DFT results

r²SCAN+rVV10 predicts that SiTeS in P2$_{1}$/c, monoclinic has a bulk modulus of 19 GPa.

r²SCAN+U gives vanadium(II) phosphate in Pca2$_{1}$, orthorhombic a shear modulus of 55 GPa and a Young's modulus of 141 GPa.